At the DD-PBE0 on HSE06 geometries level, the (Be<sub>B</sub> + Si<sub>B</sub>) complex in h-boron nitride (at the measured lattice, charge -1, spin 1/2, about C1 symmetry, nucleus: N with 2 B at 1.41 to 1.44 Å and 1 Si at 1.70 Å, 1.7 Å from the atom with the most spin) (remark: this charge is never the stable one) shows a ¹⁴N isotropic hyperfine coupling constant of 19.4 MHz, a ¹⁴N anisotropic hyperfine constant b (A∥ = a + 2b) of 2.95 MHz, an e²Qq/h (¹⁴N) of -0.96 MHz and a spin-up minus spin-down electron count in the atom's Voronoi cell of 0.057 electrons.

According to PBEsol on HSE06 geometries, Be on Al's site next to Zn on Al's site in wurtzite AlN [P63mc] (charge +1, spin 3/2, about Cs symmetry, nucleus: N with 3 Al at 1.89 Å, with the most spin) (remark: a lower, rearranged state exists; a state with opposed spins is lower; the ground state is unsure; not a gapped ground state in this method) has a ¹⁴N isotropic hyperfine coupling constant of 5.63 MHz, a ¹⁴N anisotropic hyperfine constant b (A∥ = a + 2b) of 9.77 MHz, an e²Qq/h (¹⁴N) of 4.72 MHz and a spin-up minus spin-down electron count in the atom's Voronoi cell of 0.648 electrons.